Calculated properties

| Compound | Symmetry | Case | Functional | Average DOS within approximately ±0.2 eV of the Fermi level [states/eV per atom] |
|---|---|---|---|---|
| HfTiSi2 | P21/m | (010) surface, 5.5 Å film | PBE | 0.505 |